{"compound": "gas-phase DEA channel HfF₄(OH₂) + e⁻ → HfF₃(OH₂)⁻ (as loosely bound fragments) + F", "method": "r2SCAN-D4//ωB97X-D3(BJ)", "remark": "not checked against measurements", "minimum energy thermochemically required for the reaction at 0 K [eV]": 6.29}
{"compound": "gas-phase ion-pair formation e⁻ + InMe2(Me-amd) → InMe2⁺ + Me-amd⁻ + e⁻", "system": "Me-amd: N,N'-dimethylacetamidinato", "method": "B2GP-PLYP-D3(BJ)//ωB97X-D3(BJ)", "remark": "not checked against measurements", "minimum energy thermochemically required for the reaction at 0 K [eV]": 7.79}